First-principles data

Q: What does DFT (r2SCAN) give for CrGaO3 in R-3 (start: r²SCAN)?
A: The band gap of the r2SCAN run from which G0W0 starts is 3.15 eV.